Within GGA-PBE, bismuth antimonate (Cmmm) (under uniaxial strain of +1.6% in the [010] direction) is found to have an a of 7.199 Å, a cell length b of 7.553 Å, a c lattice constant of 3.298 Å, a mass density of 7.311 g/cm^3, an avg. NN distance r_NN of 2.074 Å and a shortest Sb–X distance (X in the first shell) of 1.976 Å.
Within GGA-PBE, NaMoCs₂F₆ (Fm-3m) (-1.2% (111) biaxial strain) is found to have an a of 8.954 Å, a mass density of 4.616 g/cm^3, an avg. NN distance r_NN of 2.326 Å, a shortest Mo–X distance (X in the first shell) of 2.081 Å, a d_max from Mo to its first coordination shell of 2.081 Å and a perpendicular strain ε_⊥ along the (111) normal of 0.876 %.
Within r²SCAN, In5PAs4 (I-4m2) (+3% uniaxial strain along [110]) is found to have an a of 4.338 Å, a c lattice constant of 29.98 Å, a mass density of 5.330 g/cm^3, an avg. NN distance r_NN of 2.631 Å, a shortest As–X distance (X in the first shell) of 2.647 Å and a d_max from As to its first coordination shell of 2.649 Å.
Cd₂Sn₃MgO₆ (P4mm) was studied in PBE+D3(BJ), where its a equals 3.997 Å, its c lattice constant equals 12.24 Å, its mass density equals 5.956 g/cm^3, its avg. NN distance r_NN equals 2.180 Å, its shortest Sn–X distance (X in the first shell) equals 2.257 Å and its d_max from Sn to its first coordination shell equals 2.288 Å.